crystal & symmetry & case & functional & remark & result \\
\hline
KSiTe & Fm-3, cubic & (110) slab & r²SCAN+rVV10 & - & surface energy per unit area 0.34 J/m² \\
Ni2GaSi3 & R3m, rhombohedral & - & DFT (r2SCAN) & - & density 5.64 g cm⁻³; decomposition energy (negative if stable) -4 meV per atom; cohesive energy of the solid 4.73 eV atom⁻¹; density of states at the Fermi level 0.16 per eV per atom \\
Ir2Ga & P4/mmm & - & DFT (r2SCAN) & - & shear modulus G 103 GPa; modulus of elasticity in tension 275 GPa \\
Ta2ZnC & P-3m1 & - & DFT-PBEsol & - & bulk modulus 194 GPa \\
ReRh & Pmma, orthorhombic & - & DFT (r2SCAN) & - & current spin polarisation (positive for majority spin) 0.00 %; smallest principal plasma frequency 4.54 eV; largest principal value of the plasma frequency tensor 6.76 eV; ρλ product 9.6 10⁻¹⁶ Ω m²; (ρλ)_min (best transport axis) 7.2 10⁻¹⁶ Ω m²; ρ × λ (worst-case axis) 16.5 10⁻¹⁶ Ω m² \\
BiMgZnVO6 & P2_1/m, monoclinic & - & DFT (r2SCAN) & - & shear modulus G 40 GPa; modulus of elasticity in tension 105 GPa \\
ScAlO3 perovskite & Pnma & interstitial Cl & the study of a defect (r²SCAN+rVV10, against HSE06's band edges) & - & defect formation energy at mid-gap under the most favorable growth conditions 9.52 eV; Cl_i formation energy (E_F at midgap, elemental Cl reference) 8.32 eV \\
Ag3V4S8 & Cm & - & hybrid DFT (HSE06) & - & calculated electronic band gap 1.03 eV \\
Ag2Ti4O9 & P-3c1 & - & DFT-PBEsol & - & shear modulus G 25 GPa; modulus of elasticity in tension 72 GPa \\
skutterudite CoAs3 & Im-3, cubic & - & DFT (r2SCAN) & - & ΔH_f -0.28 eV atom⁻¹ \\
Ge3Si & P3m1 & (10-13) surface & r²SCAN+rVV10 & may be polar & surface energy per unit area 1.43 J/m² \\
Ba8O(O2)7 & C2/m, monoclinic & (001) slab & DFT (r2SCAN) & - & surface energy per unit area 0.33 J/m² \\
H3P7O9 & P1 & (001) surface & DFT (r2SCAN) & - & surface energy per unit area 0.01 J/m² \\
Ag4In4(TeO4)(SO4)7 & Cm, monoclinic & - & hybrid DFT (HSE06) & - & ΔH_f -1.28 eV atom⁻¹ \\
Os2As3Se & C2/m, monoclinic & - & r²SCAN+rVV10 & - & bulk modulus 176 GPa \\
Dy5Co(BO3)6 & P-3 & - & DFT (r2SCAN) & 4f levels left out & calculated electronic band gap 2.21 eV \\